First-principles data

- YScNi2Zn (Imm2, no. 44): DFT (r2SCAN) width of hyperbolic range 0.00 eV, mean interband ε2 from 800 to 2500 nm 36